Calculated properties

| Formula | Symmetry | System | Functional | Conduction band minimum below the vacuum level [eV] |
|---|---|---|---|---|
| Cs₂GeBr₆ (110) surface | Fm3̄m | 15.1 Å film | GGA-PBEsol | 5.4 |